First-principles data

Zn2Sr2OSe2F2 [I4/mmm, tetragonal] was studied in DFT (r2SCAN), where its theoretical density equals 5.488 g cm⁻³, its ⟨dNN⟩ equals 2.395 angstrom, its a-axis lattice constant equals 4.094 angstrom, its lattice parameter c equals 18.70 angstrom and its mean distance between the strontium site and the 4 closest atoms equals 2.483 angstrom.
Mo3V4Zr [P4/mmm, tetragonal] was studied in DFT (PBEsol) (remark: without LO-TO splitting), where its highest optical phonon frequency at Γ equals 272 cm-1.
Within HISS, Al3NiCo2 [P4/mmm, tetragonal] is found to have a density of electronic states g(E) within roughly 0.4 eV on either side of the Fermi level of 0.216 states/eV per atom.
Within DFT (r2SCAN), In3La2Ge [Pmm2, orthorhombic] is found to have a volume of 28 A^3/atom.
Within DFT (PBEsol), B4Al2N3P3 [C222, orthorhombic] is found to have a volume of 10 A^3/atom.
Within DFT (PBEsol), Ag8Te3Se [P1] is found to have a G_Hill of 11.63 GPa, a Young's modulus (Voigt–Reuss–Hill average) of 32.86 GPa, a maximum zone-centre vibrational frequency of the computational cell of 178.3 cm-1, an excess enthalpy over a mechanical mixture of P212121 Ag2Te and P212121 Ag2Se of 5.873 meV per atom, a VRH Poisson's ratio of 0.413 and a vL (polycrystal) of 3.029 km s⁻¹.
Within PET-OMat-S (machine-learned potential), Zn2Hg2SeTe3 [Pmm2] is found to have an enthalpy of formation of -0.3 eV atom⁻¹.
Ag3PdAl3 [I4mm] was studied in r2SCAN+D3(BJ), where its enthalpy of formation equals -0.3 eV atom⁻¹.
Within DFT (r2SCAN), ordered Sc0.5Al0.5N [C2/m, monoclinic] (+2% uniaxial strain along [100]) is found to have a strain-induced change in total energy of 5.667 meV per atom and a uniaxial stress (tension positive) of 9.362 GPa.
AgZnPtSb [F-43m, cubic] was studied in hybrid DFT (HSE06), where its volume equals 18 A^3/atom.
AuCo4Ti [F-43m, cubic] was studied in DFT (PBEsol) (remark: doubtful), where its incompressibility equals 202 GPa.
ordered LiCd0.5Zn0.5P [R3m, rhombohedral] was studied in hybrid DFT (HSE06) (remark: doubtful: it includes the strain energy of another functional's geometry), where its enthalpy of formation equals -0.6 eV atom⁻¹.
Within DFT (r2SCAN), SnZrSr2O6 [Pm, monoclinic] is found to have a mean distance between the tin site and the 5 closest atoms of 2.040 angstrom.
InPd6V [P4/mmm, tetragonal] was studied in DFT-LDA, where its density of electronic states g(E) within roughly 0.2 eV on either side of the Fermi level equals 0.605 states/eV per atom, its spin polarization near the Fermi level equals 33.55 % and its maximum local spin moment equals 0.309 μ_B.
HgRh2Nb [I4/mmm, tetragonal] was studied in DFT (r2SCAN), where its density of electronic states g(E) within roughly 0.2 eV on either side of the Fermi level equals 0.407 states/eV per atom and its average Fermi velocity equals 5.788 10⁵ m/s.
Within DFT (r2SCAN), GaYH6 [R-3m, rhombohedral] (+1% biaxial strain in the (0001) plane) is found to have a density of electronic states g(E) within roughly 0.2 eV on either side of the Fermi level of 0.066 states/eV per atom, a strain-induced change in total energy of 0.921 meV per atom and an average in-plane normal stress (+ tensile, − compressive) of 1.690 GPa.